| Compound | System | Theory | Remark | Intensity-weighted band centre (harmonic) [cm^-1] |
|---|---|---|---|---|
| α-cristobalite SiO₂(101) slab bearing 4.9 single silanols (≡Si-OH) per square nanometer of surface | band of the Si-O stretch of OH bonded to Si (mixed with the bend of OH bonded to Si; motion of the slab's own bonds; 5 modes per cell) at the reacting site before the step O-SiMe3* + AlMe3 → O-AlMe2* + SiMe4 (earlier: SiMe3(NMe2) binds at O-H and loses NMe2 as HNMe2), simulation cell of 1.6 nm² | rev-vdW-DF2 | such values missed their lab check in r2SCAN+rVV10 | 895 |